Simulation summary

crystal	case	method	remark	ΔE_TS (vs. separated reactants) [eV]	reaction barrier from the adsorbed state [eV]	ΔE‡ shift of the TS level by the inhibitor (inhibited − uninhibited, best site on each) [eV]	reaction energy before product desorption, relative to the separated reactants [eV]
amorphous SiO2 surface with an OH density of 4.1 nm⁻²	reaction O-H* + RuO4 → O-RuO3(OH)* at a full inhibitor layer of 1,3-dimethylimidazol-2-ylidene (bound by IMe + H* → C5H9N2*; 0.7 per nm²), supercell area of 1.45 nm²	r²SCAN+rVV10	not checked against measurements; one patch of a glass that a learned potential made; the slab has a lower form	0.78	1.47	0.15	0.43